Simulation summary

| formula | symmetry | case | theory | remark | density of states within about 0.2 eV of the Fermi energy [states/eV per atom] |
|---|---|---|---|---|---|
| SrMgGa4 | P6/mmm | (10-10) surface, 11.8 Å film | r²SCAN | doubtful | 0.371 |
| Sc2Ti2Sn2O | I4/mmm, tetragonal | (100) face, slab thickness = 4.1 Å | LDA | - | 1.272 |